zinc-blende InP, H–Si defect pair (Hᵢ–Si_In), charge +1, spin 1/2, about C3v symmetry, nucleus: In with 4 P at 2.55 to 2.56 Å, 6.23 Å from the atom with the most spin, mean of 3 alike
functional: DFT-HSE06
remark: this charge is never the stable one; the isotropic part lacks core polarization
A_iso(¹¹⁵In): 27.8 MHz
anisotropic ¹¹⁵In hyperfine interaction constant b (A∥ = a + 2b): 1.98 MHz

H-passivated InN(0001), reaction SiH2Cl2(g) + H* → SiH2Cl* + HCl(g) (exchange with a surface group; the molecule's Cl atom bonds to the surface group's H atom, and the rest of the molecule stays on the surface) at a surface In atom, H on three top atoms in four, 1.30 nm² cell
functional: RPBE//r²SCAN+rVV10
remark: not checked against measurements; other bonds change too
activation barrier relative to an intermediate: 1.22 eV
transition-state energy relative to the separated reactants: 1.00 eV
reverse activation energy from an intermediate: 0.74 eV
ΔE‡_overall, largest rise from any state to a subsequent one, desorption step included: 1.22 eV

surface reaction Rh(CH₂CHCH₂)₃(ads) + H(ads) → Rh(CH₂CHCH₂)₂(ads) + CH₃CHCH₂(ads) on Rh(111)
functional: optB88-vdW//rev-vdW-DF2
remark: the same calculation in rev-vdW-DF2 missed its lab check; the barrier may be far too high, as the path may not begin at the reactant's lowest pose; only an estimate, as no saddle converged
transition-state energy relative to the separately adsorbed reactants: 0.76 eV

theta-Al₂O₃, vacancy–N defect pair (v_Al–N_O), charge -1, spin 1/2, on the Al site with 4 O at a mean 1.77 Å and the O site with 3 Al at a mean 1.79 Å, about C1 symmetry, nucleus: Al with 3 O at 1.74 to 1.78 Å and 1 N at 1.89 Å, 1.89 Å from the atom with the most spin
functional: DD-PBE0 on HSE06 geometries
remark: this charge is never the stable one; the isotropic part lacks core polarization
²⁷Al Fermi contact coupling A_iso: -17.3 MHz
b(²⁷Al) = (A_∥ − A_iso)/2: 2.27 MHz

the reaction Cu(hfac)(cod)(g) + 11/4 O2(g) → Cu(s) + cod(g) + 5/4 CF4(g) + 15/4 CO2(g) + HF(g), cod: 1,5-cyclooctadiene, hfac: hexafluoroacetylacetonate
functional: RPBE//rev-vdW-DF2
remark: this method missed its lab check, putting depositions too far uphill
reaction energy (electronic): -13.30 eV
reaction Gibbs energy at 200 °C with all gaseous species at partial pressures of 1 bar: -15.60 eV
reaction Gibbs energy at 300 °C with all gaseous species at partial pressures of 1 bar: -16.06 eV
reaction Gibbs energy at 400 °C with all gaseous species at partial pressures of 1 bar: -16.52 eV

a-GaZnO (Ga:Zn = 2:1), Zn atom (neighbours O at 1.87, 1.92 and 1.93 Å; nearest metal Ga at 3.01 Å; 2.61 Å from the defect) at an O vacancy (charge +2; the missing O was bonded to 2 Ga and 1 Zn; nearest metals Zn at 2.6 Å, Zn at 3.0 Å, Ga at 3.1 Å, Ga at 3.2 Å and Ga at 3.6 Å)
functional: LAK on r²SCAN geometries
remark: such values missed their lab check; a learned potential made the glass
⁶⁷Zn NMR quadrupolar coupling parameter C_Q: 54.1 MHz
quadrupolar asymmetry parameter η_Q: 0.15

reaction AlH3(N(CH3)3)* → AlH3* + N(CH3)3* on Al-terminated Al3Ta(110) precovered with 7.2 Cl per nm², 1.4 nm² cell
functional: RPBE//rev-vdW-DF2
remark: the layer has a lower arrangement that the search missed; the surface itself rearranges; may include a further rebuilding of the surface; further bonds break past the saddle
E_TS relative to the gas-phase reactant: 0.66 eV
change in transition-state energy from the clean surface, with both energies relative to the gas: 0.96 eV

zinc-blende ZnS (No. 216), Si-on-S substitution (Si_S)
functional: DFT-HSE06
r_min(Si–Zn), charge state q = 0: 2.34 angstrom
Δr(Si) from the lattice site, q = 0: 0.08 angstrom
r_min(Si–Zn), charge state q = -1: 2.29 angstrom
Δr(Si) from the lattice site, q = -1: 0.09 angstrom

electron-impact appearance of WOCl₃(py)⁺ from gaseous WOCl₄(py), with neutral Cl and 2 e⁻ as co-products, py: pyridine
functional: ωB97M-V//ωB97X-D3(BJ)
remark: not checked against measurements
0 K thermochemical threshold energy: 9.86 eV

rutile GeO₂, Al–Al defect pair (Al_Ge–Al_Ge), charge 0, spin 1, about Cs symmetry, nucleus: Al with 6 O at 1.82 to 1.98 Å, part of the defect, 1.98 Å from the atom with the most spin
functional: DFT-HSE06
remark: the isotropic part lacks core polarization
smallest-magnitude principal component of A(²⁷Al): -13.4 MHz
aluminum-27 A-tensor principal value ranked second by magnitude: -14.4 MHz
principal ²⁷Al hyperfine coupling of largest magnitude: -15.3 MHz

monoclinic ZrO₂ (No. 14), Ti–Hf defect pair (Ti_Zr–Hf_Zr), charge -2, spin 1, about C1 symmetry, nucleus: Ti with 7 O at 2.15 to 2.34 Å, part of the defect and with the most spin
functional: r²SCAN on HSE06 geometries
remark: transition-metal guests' couplings missed their lab check; the orbital term is left out, and may be large; in a test radical the isotropic part was over 25% off the all-electron value
axial component of the ⁴⁷Ti hyperfine tensor, (A∥ − a_iso)/2: -2.65 MHz

I/Ru(0001) with 11.9 I atoms nm⁻² adsorbed on the originally clean surface, removal of one surface atom as RuI4(g), 0.76 nm² cell
functional: r²SCAN+rVV10
remark: not checked against measurements; a rebuilt layer, which a real surface needn't reach; an upper bound
removal energy of the most easily removed site found, with surface species providing any ligands: 0.83 eV

initially clean Mo(110) with 14.3 H atoms added per nm², recoil ejection of H from the surface, kick along the outward normal to the H atom, which has 3 H-Mo bonds to the surface and is outermost, 0.84 nm² cell at 0 K
functional: r²SCAN molecular dynamics
remark: not checked against measurements
estimated final outward KE of ejected H following a recoil of 3.303 eV: 0.08 eV
estimated final outward KE of ejected H following a recoil of 4.724 eV: 1.53 eV

gaseous C6H5Cl, name: chlorobenzene
functional: binary-encounter-Bethe (BEB) theory on G0W0 levels//ωB97X-D3(BJ)
remark: not checked against measurements
electron-impact TICS at 70 eV: 17.0 Å²
electron-impact TICS at 100 eV: 16.4 Å²
electron-impact TICS at 200 eV: 12.9 Å²
electron-impact TICS at 500 eV: 7.47 Å²
electron-impact TICS at 1000 eV: 4.51 Å²

hydroxylated monoclinic HfO₂(1̄11) with terminal and bridging OH densities of 2.3 and 2.3 nm⁻² respectively, band of the Hf-O stretch of OH bonded to two Hf (mixed with the Hf-F stretch of F bonded to Hf and W; the higher in wavenumber of 2 such; one mode per cell) at the reacting site after the step O-H* + WF6 → O-WF5* + HF, 1.3 nm² cell
functional: rev-vdW-DF2
remark: other bonds also changed, which the equation doesn't show; the product may have lower forms
mean bond length ⟨r⟩ of the stretching bonds: 2.100 angstrom

shorted metal-ferroelectric-metal structure of Pca2_1 Hf₀.₅Zr₀.₅O₂(001) with Hf(0001) as top and bottom electrodes, 8 cation planes thick, ordered alloy, hcp Hf strained to fit the film, abrupt single-domain model, polarization counted from cubic fluorite, polarized from bottom to top, with one O moved from the film's outermost layer into the electrode at the top interface, one per 79 Å², neutral cell
functional: r²SCAN+rVV10
remark: this method missed its lab check; the electrode is strained by up to 5.1%
net energy of relocating that O atom into the electrode: -0.46 eV